Simulation summary

Formula  Space group  Functional  Remark  Bulk over shear modulus  Longitudinal sound speed [km/s]  Transverse sound speed [km/s]  Mean sound speed [km/s]  Debye temperature [K]  Minimum lattice thermal conductivity [W/(m K)]
gold tin phosphide AuSn4P2  C2/m  r2SCAN+rVV10  metallic, and in good metals electrons carry most of the heat  2.61  3.59  1.81  2.03  208  0.48
ZnIrSbO6  P4_2nm  DFT (r2SCAN)  -  2.22  6.52  3.46  3.87  517  1.5
Mg3V4(PO4)6  P-1  r2SCAN+U  -  1.89  8.04  4.48  4.99  668  1.9
CaSc3(BO3)4  R32  DFT (r2SCAN)  metallic, and in good metals electrons carry most of the heat  2.81  8.21  4.03  4.53  606  1.8
Y2Cu3AgGa4 intermetallic  P-4m2  DFT (r2SCAN)  metallic, and in good metals electrons carry most of the heat  2.73  4.57  2.27  2.55  292  0.75
yttrium zirconium nickel telluride Y3Zr3NiTe2  P-62m  DFT (r2SCAN)  metallic, and in good metals electrons carry most of the heat  1.55  4.78  2.82  3.12  321  0.69
SrScAu4Zn2 intermetallic  R-3m  DFT (r2SCAN)  metallic, and in good metals electrons carry most of the heat  3.06  3.14  1.50  1.68  183  0.46
WTeSe  C2/m  r2SCAN+rVV10  metallic, and in good metals electrons carry most of the heat  1.79  2.93  1.66  1.85  191  0.42
BaMg9In3 intermetallic  C2/m  DFT (r2SCAN)  metallic, and in good metals electrons carry most of the heat  1.49  4.55  2.71  3.00  305  0.65
Y3Ni2Rh7 intermetallic  R-3m  DFT (r2SCAN)  metallic, and in good metals electrons carry most of the heat  2.75  5.31  2.63  2.95  345  0.91
C22H24CoN4O8  P-1  r2SCAN+rVV10  -  2.60  4.42  2.23  2.50  354  1.1
cesium sodium copper fluoride CsNa4Cu3F12  Im-3  DFT (r2SCAN)  metallic, and in good metals electrons carry most of the heat  2.38  4.23  2.20  2.46  307  0.85